{"formula": "monoclinic hafnium zirconium oxide HfZrO4", "sg": "#7", "case": "interstitial silver (Ag(i)) diffusion, an ordered alloy, path: the lowest for long-range travel along one line, charge +2", "xc": "r2SCAN", "remark": "a rival form or path lies close; the supercell may bias an open shell's anisotropy; not checked against measurements", "strain derivative of the migration barrier for biaxial strain in the (001) plane (tensile positive) [meV/%]": -92, "slope of the hopping barrier versus tensile strain for uniaxial loading along [100] [meV/%]": -70}
{"formula": "zircon-type HfSiO4", "case": "interstitial tungsten (W(i)) diffusion, path: the lowest for long-range travel along one line, charge +2", "xc": "r2SCAN", "remark": "the supercell may bias an open shell's anisotropy; not checked against measurements", "strain derivative of the migration barrier for biaxial strain in the (001) plane (tensile positive) [meV/%]": -156, "lower limit over orientations of the slope of hopping barrier versus tensile strain, uniaxial loading along [100] [meV/%]": -80, "highest change in migration barrier per unit tensile strain over all orientations, uniaxial stress along [100] [meV/%]": -69}
{"formula": "4H-SiC", "case": "interstitial nitrogen (N(i)) diffusion, path: the lowest for long-range travel within one plane, charge 0", "xc": "HSE06", "remark": "a rival form or path lies close; the supercell may bias an open shell's anisotropy; not checked against measurements", "strain derivative of the migration barrier for biaxial strain in the (001) plane (tensile positive) [meV/%]": -39, "lower limit over orientations of the slope of hopping barrier versus tensile strain, uniaxial loading along [100] [meV/%]": -78, "highest change in migration barrier per unit tensile strain over all orientations, uniaxial stress along [100] [meV/%]": 107}
{"formula": "Si2N2O", "sg": "Cmc21", "case": "Ru migration by the interstitial mechanism, path: the lowest for long-range travel along one line, charge +1", "xc": "r2SCAN", "remark": "a rival form or path lies close; the supercell may bias an open shell's anisotropy; not checked against measurements", "strain derivative of the migration barrier for biaxial strain in the (001) plane (tensile positive) [meV/%]": -107, "slope of the hopping barrier versus tensile strain for uniaxial loading along [100] [meV/%]": -2}
{"formula": "gallium nitride GaN", "case": "interstitial iron (Fe(i)) diffusion, path: the lowest for long-range travel within one plane, charge +2", "xc": "PBEsol", "remark": "the supercell may bias an open shell's anisotropy; not checked against measurements", "strain derivative of the migration barrier for biaxial strain in the (001) plane (tensile positive) [meV/%]": -32, "lower limit over orientations of the slope of hopping barrier versus tensile strain, uniaxial loading along [100] [meV/%]": -24, "highest change in migration barrier per unit tensile strain over all orientations, uniaxial stress along [100] [meV/%]": 7}
{"formula": "beta-Si3N4", "sg": "P63/m", "case": "Zr migration by the interstitial mechanism, path: the lowest for long-range travel along one line, charge +2", "xc": "r2SCAN", "remark": "the supercell may bias an open shell's anisotropy; not checked against measurements", "strain derivative of the migration barrier for biaxial strain in the (001) plane (tensile positive) [meV/%]": -46, "lower limit over orientations of the slope of hopping barrier versus tensile strain, uniaxial loading along [100] [meV/%]": -69, "highest change in migration barrier per unit tensile strain over all orientations, uniaxial stress along [100] [meV/%]": 26}
{"formula": "anatase TiO2", "case": "interstitial copper (Cu(i)) diffusion, path: the lowest for long-range travel, charge +2", "xc": "HSE06", "remark": "the supercell may bias an open shell's anisotropy; not checked against measurements", "strain derivative of the migration barrier for biaxial strain in the (001) plane (tensile positive) [meV/%]": 27, "lower limit over orientations of the slope of hopping barrier versus tensile strain, uniaxial loading along [100] [meV/%]": -62, "highest change in migration barrier per unit tensile strain over all orientations, uniaxial stress along [100] [meV/%]": 83}
{"formula": "orthorhombic hafnium oxide HfO2", "sg": "#29", "case": "interstitial copper (Cu(i)) diffusion, path: the lowest for long-range travel along one line, charge +2", "xc": "PBEsol", "remark": "the supercell may bias an open shell's anisotropy; not checked against measurements", "strain derivative of the migration barrier for biaxial strain in the (001) plane (tensile positive) [meV/%]": -31, "slope of the hopping barrier versus tensile strain for uniaxial loading along [100] [meV/%]": -17}